* P(OEt)3 adsorbed on α-cristobalite SiO2(101) with 4.9 single silanols per nm², coverage 0.61 × 10¹⁴ cm⁻², molecular state: ωB97M-V//r2SCAN+rVV10 (remark: the same calculation in r2SCAN+rVV10 missed its lab check) adsorption energy E_ads (negative = exothermic) -1.04 eV